According to PET-OMAD-S (machine-learned potential), KNa₂BN₂ (No. 139) has an E_f of -0.55 eV atom⁻¹.

At the rev-vdW-DF2 level, Sr₃PdAs₄ (No. 71) shows an E_f of -0.91 eV atom⁻¹.

At the DFT (LDA) level, Cs₂SrCdCl₆ (No. 225) (remark: doubtful: it includes the strain energy of another functional's geometry) shows an E_f of -2.06 eV atom⁻¹.

At the DFT-PBEsol level, Mn₃ZnS₂Te₂ (No. 6) shows an E_f of -0.31 eV atom⁻¹.

At the PET-OMat-S (machine-learned potential) level, Rh₂PtNiAl₄ (No. 166) shows an E_f of -0.91 eV atom⁻¹.

At the DFT-PBEsol level, TaNb₄VC₃ (No. 156) shows an E_f of -0.54 eV atom⁻¹.

At the vdW-DF-cx level, In₄NP₂As (No. 38) (remark: doubtful: it includes the strain energy of another functional's geometry) shows an E_f of 0.00 eV atom⁻¹.

At the DFT (r2SCAN) level, Ca₃CuAg₂ (No. 123) shows an E_f of -0.18 eV atom⁻¹.

According to DFT (LDA), K₂RuZnC₆N₆ (No. 225) (remark: doubtful: it includes the strain energy of another functional's geometry) has an E_f of -0.15 eV atom⁻¹.

At the rVV10 level, Sb3P (P-1) shows an E_f of 0.09 eV atom⁻¹.

According to r²SCAN+SOC, Li₂CdGeS₃Se (No. 8) (remark: doubtful: it includes the strain energy of another functional's geometry) has an E_f of -0.98 eV atom⁻¹.

At the rVV10 level, Sn₃SSe₅ (No. 146) shows an E_f of -0.33 eV atom⁻¹.

According to hybrid DFT (HSE06), Ta₂VB₄ (No. 71) has an E_f of -0.84 eV atom⁻¹.

According to DFT (r2SCAN), Cs2KCo3Se6 (C2/m) has an E_f of -0.63 eV atom⁻¹.

At the DFT (r2SCAN) level, Ru2O5 (C2/m) shows an E_f of -0.91 eV atom⁻¹.

According to MACE-MPA-0+D3(BJ) (machine-learned potential), SiP (No. 164) has an E_f of -0.17 eV atom⁻¹. As measured, SiP (Cmc21) has a formation enthalpy of -61.9 kJ/mol (298 K).

According to GAM, Ti₃NbPdPt (No. 139) has an E_f of -0.36 eV atom⁻¹.

According to r²SCAN+SOC, Ti4C2PS (P-6m2) has an E_f of -1.32 eV atom⁻¹.

At the DFT (r2SCAN) level, GaSc2AlN4 (Cm) shows an E_f of -1.41 eV atom⁻¹.

At the DFT (r2SCAN) level, CsCl-type TiRh shows an E_f of -0.78 eV atom⁻¹. Measurements on TiRh (phase not stated) find a formation enthalpy of -143 kJ/mol (calorimetry at 1400 K, high-temperature mixing calorimetry).

At the DFT (r2SCAN) level, RbZnLuBr₆ (No. 149) shows an E_f of -1.82 eV atom⁻¹.

At the DFT-PBEsol level, CsK₂Al₃Bi₃H₃ (No. 146) shows an E_f of -0.26 eV atom⁻¹.

At the DFT (LDA) level, MgHf₃N₄ (No. 221) shows an E_f of -2.29 eV atom⁻¹.

According to optB86b-vdW, BeAg₂SnTe₄ (No. 82) (remark: doubtful: it includes the strain energy of another functional's geometry) has an E_f of -0.14 eV atom⁻¹.